r²SCAN+rVV10 gives the reaction GeCl2(g) + Cl* → GeCl3* (insertion in a surface bond) at a surface Ge atom on chlorine-passivated germanium (111) surface (1.25 nm² cell) a zero-point correction to the activation barrier (from the adsorbed state) of 0.01 eV, a zero-point correction to the transition-state energy (relative to the separated reactants) of 0.02 eV, a zero-point correction to the adsorption energy before reaction of 0.01 eV and a zero-point correction to the reaction energy (from the separated reactants to the product) of 0.04 eV. r²SCAN+rVV10 predicts that the reaction O-H* + O-BF2* → (O)2BF* + HF (later ligand exchange; following O-H* + BF3 → O-BF2* + HF; the grafted B is bonded to one O and one OH of the surface) on a-SiO2 slab with a surface OH concentration of 4.1 per nm² (1.45 nm² cell) (remark: one patch of a glass that a learned potential made) has a zero-point correction to the activation barrier of -0.09 eV and a zero-point correction to the reaction energy (to the separated products) of -0.12 eV. r²SCAN+rVV10 predicts that the reaction O-H* + O-Zn(OH)* → (O)2Zn* + H2O (condensation; following O-H* + ZnMe2 → O-ZnMe* + CH4 and then O-ZnMe* + H2O → O-Zn(OH)* + CH4; the grafted Zn is bonded to one O and two OH of the surface) on (0001) surface of α-Al2O3, hydroxylated with 15.3 bridging OH per nm² (1.37 nm² cell) has a zero-point correction to the activation barrier of -0.10 eV and a zero-point correction to the reaction energy (to the separated products) of -0.10 eV. r²SCAN+rVV10 gives the ligand transfer F* + Hhfac → hfac* + HF, which hands hfac to the added Al atom (originally bonded to 5 F) on alpha-AlF3 (01-12) slab with one surplus AlF3 formula unit on the surface (1.92 nm² cell) a zero-point correction to the activation barrier (from the adsorbed state) of -0.10 eV, a zero-point correction to the transition-state energy (relative to the separated reactants) of -0.11 eV and a zero-point correction to the adsorption energy before reaction of -0.01 eV. r²SCAN+rVV10 predicts that the reaction N-H* + CoCp(CO)2 → N-Co(CO)2* + CpH (first ligand exchange) on β-Si3N4(0001) terminated with 6.0 NH2 and 6.0 NH groups per nm² (1.50 nm² cell) has a zero-point correction to the activation barrier (from the adsorbed state) of -0.14 eV, a zero-point correction to the transition-state energy (relative to the separated reactants) of -0.14 eV, a zero-point correction to the adsorption energy before reaction of 0.01 eV and a zero-point correction to the reaction energy (from the separated reactants to the separated products) of -0.09 eV.